First-principles data

r²SCAN gives CuBS2 (space group I-42d) (+1.5% biaxial strain in the (100) plane) a minimum optical phonon frequency ω_min at the Γ point (imaginary modes negative) of 101.9 cm⁻¹, an average high-frequency dielectric constant of 7.785 and an orientationally averaged refractive index in the long-wavelength limit of 2.790. PBEsol predicts that Ni2ZrGe2 (space group I4/mmm) has a minimum optical phonon frequency ω_min at the Γ point (imaginary modes negative) of 110.8 cm⁻¹, a phonon resistivity ρph perpendicular to c at room temperature of 22.99 μΩ cm, a phonon contribution to the c-axis resistivity at room temperature of 12.54 μΩ cm, an EPC constant λ of 0.346 and an electron mean free path at room temperature of 6.499 nm. r²SCAN predicts that Pb3Sc4O9 (space group R-3) has a minimum optical phonon frequency ω_min at the Γ point (imaginary modes negative) of -128.7 cm⁻¹. r²SCAN predicts that In2Ge2O7 (space group Fd-3m) has a minimum optical phonon frequency ω_min at the Γ point (imaginary modes negative) of 52.29 cm⁻¹.